Computed values

[r2SCAN, of the electrons alone, at long wavelengths] YInSe₃ (space group #160): birefringence = 0.010, refractive index = 2.632
[r2SCANh, of the electrons alone, at long wavelengths] NaErTi₂O₆ (space group #31): birefringence = 0.099, refractive index = 2.262
[r2SCAN0, of the electrons alone, at long wavelengths] double perovskite Ba₂InTaO₆: birefringence = 0.000, refractive index = 1.990
[r2SCAN, of the electrons alone, at long wavelengths] diopside (CaMgSi₂O₆): birefringence = 0.037, refractive index = 1.689 [measured: size of the birefringence = 0.031 (diopside, at 589 nm), refractive index = 1.67 (diopside, at 589 nm, single value)]